First-principles data

Ba2Mg2Au2Si3Ge [No. 5] by MS2 (remark: doubtful: it includes the strain energy of another functional's geometry) → formation energy referenced to the I-4m2 phases of BaMgAuSi2 and BaMgAuGe2 3.732 meV per atom
BaMgAuSiGe [No. 20] by MS2 (remark: doubtful: it includes the strain energy of another functional's geometry) → formation energy referenced to the I-4m2 phases of BaMgAuSi2 and BaMgAuGe2 6.564 meV per atom